DFT results

At the hybrid DFT (HSE06) level, LuHfO₂N in P2₁/m, #11 shows a magnetic moment of 0.00 μB/atom.

According to r²SCAN+U, PuVO₄ in I4₁/a, #88 has a calculated density of 7.87 g/cm³.